First-principles data

We ran r2SCAN on Co5LiS8 in F-43m (anion: S) and found that its energy of hydrolysis to H2S is -0.09 eV per H₂O.